Crystal  Space group  Method  Average distance from Pt to its 4 nearest neighbors [Å]
monoclinic PtSeO₃  P2₁/m  r²SCAN+rVV10  2.016